Computed values

r2SCAN predicts that AlMg₁₄O₁₆Zn (No. 47) has a formation energy from the elements of -2.81 eV atom⁻¹.

r2SCAN predicts that B₃C₃Mn₂₃ (No. 160) has an average Bader volume of Mn of 11.1 Å3, an average Bader volume of B of 9.6 Å3 and an average Bader volume of C of 9.8 Å3.

r2SCAN+rVV10 gives Br₄HgPb (No. 12) an effective electron mass in the b direction of 0.40 m_0, an effective mass of electrons at an angle of 9° to the normal of the ab plane of 0.51 m_0 and a me* (9° from [100]) of 0.98 m_0.

r2SCAN+rVV10 gives I₄InRbZn (No. 11) a calculated E_gap of 3.00 eV.

r2SCAN predicts that Sr2Mo2N5 (Pmm2) has an average net Bader charge per Sr atom of 1.54 e, an average net Bader charge per Mo atom of 2.07 e and an average net Bader charge per N atom of -1.44 e.

r2SCAN gives AlMo₂V₅ (No. 139) a reflectivity at 450 nm of 56 %, a reflectivity at 550 nm of 54 %, a reflectivity at 633 nm of 57 % and a reflectivity at 650 nm of 58 %.

r2SCAN gives ZnCrO4 (P21/c) a formation energy from the elements of -1.75 eV atom⁻¹.

r2SCAN gives Cd₄O₁₄Te₄ (No. 2) an O 2p PDOS per atom integrated over occupied states of 5.1 and an O 2p-band center vs. VBM (occupied states) of -2.54 eV.

r2SCAN predicts that Li2CuP (P63/mmc) (remark: metallic, and in good metals electrons carry most of the heat) has a bulk-to-shear modulus ratio of 1.30, a longitudinal wave speed cL of 6.23 km/s, a transverse sound velocity of 3.84 km/s, a mean acoustic wave velocity of 4.24 km/s, a θD of 532 K and a minimal lattice thermal conductivity (k_min) of 1.4 W m⁻¹ K⁻¹.

HSE06 gives Sr2GeO4 (Pna21) a calculated E_gap of 5.47 eV.

GW (G₀W₀@HSE06) predicts that Ag₂GeHgS₂Te₂ (No. 42) has a calculated direct band gap of 0.81 eV, a quasiparticle renormalization factor Z at the VBM of 0.76 and a quasiparticle weight at the conduction band minimum of 0.78.

r2SCAN predicts that the 197Au Mössbauer parameters of AuMgPdSn (No. 216) has a quadrupole splitting ΔEQ of Au of 0.00 mm/s.